First-principles data

compound  case  functional  remark  result
MoCl5 + Al → MoCl4 + AlCl reaction with all species adsorbed on Mo(321)  -  harmonic transition-state theory on rev-vdW-DF2  this method missed its lab check on barriers; the barrier may be far too high, as the path may not begin at the reactant's lowest pose  log10 of the site-normalized forward rate constant in s⁻¹ at unit coverages, 200 °C 3.8; log10 of the site-normalized forward rate constant in s⁻¹ at unit coverages, 300 °C 5.4; log10 of the site-normalized forward rate constant in s⁻¹ at unit coverages, 400 °C 6.4; log10 of the reverse rate constant in s⁻¹ at 300 °C, per site at unit coverages -1.4
reaction dmpd* → CH3C(CH2)CC(CH2)CH3* + H* on Ru(10-11)  dmpd: 2,4-dimethylpentadienyl  harmonic transition-state theory on rev-vdW-DF2  this method missed its lab check on barriers  log10(k_1/s⁻¹), forward step, T = 200 °C 11.2; log10(k_1/s⁻¹), forward step, T = 300 °C 11.5; log10(k_1/s⁻¹), forward step, T = 400 °C 11.8; log10 of the reverse rate constant in s⁻¹ at 300 °C, per site at unit coverages 6.5
CCO* → C2* + O* on Rh(111)  -  harmonic transition-state theory on optB88-vdW//rev-vdW-DF2  the same calculation in rev-vdW-DF2 missed its lab check on barriers  log10(k_1/s⁻¹), forward step, T = 200 °C -16.8; log10(k_1/s⁻¹), forward step, T = 300 °C -11.8; log10(k_1/s⁻¹), forward step, T = 400 °C -8.3; log10 of the reverse rate constant in s⁻¹ at 300 °C, per site at unit coverages -2.2
CHCHC* → CHC* + CH* on Ir(211)  -  harmonic transition-state theory on optB88-vdW//rev-vdW-DF2  the same calculation in rev-vdW-DF2 missed its lab check on barriers  log10(k_1/s⁻¹), forward step, T = 200 °C -1.5; log10(k_1/s⁻¹), forward step, T = 300 °C 1.1; log10(k_1/s⁻¹), forward step, T = 400 °C 2.9; log10 of the reverse rate constant in s⁻¹ at 300 °C, per site at unit coverages -0.5